Within a mean-field microkinetic model on r²SCAN+rVV10//rev-vdW-DF2 (worse than guessing on published processes), the thermal ALD recipe for Pt on Pt(111) (Pt(acac)2 dose, purge, (CH₃)₃CNH₂ dose, purge) (doses: 10 Pa for 2 s then 100 Pa for 10 s, with 5 s purges, acac: acetylacetonate) (remark: this model missed its lab check; the model has no sink for the precursor's carbon, so any that stays limits growth; no growth of Pt, with solid C favoured; that may be false, as this functional puts deposition too far uphill) is found to have a net Pt growth per cycle (100 °C) of 0.00 atoms/nm², a net Pt growth per cycle (200 °C) of 0.00 atoms/nm², a net Pt growth per cycle (300 °C) of 0.00 atoms/nm² and a net Pt growth per cycle (400 °C) of 0.00 atoms/nm².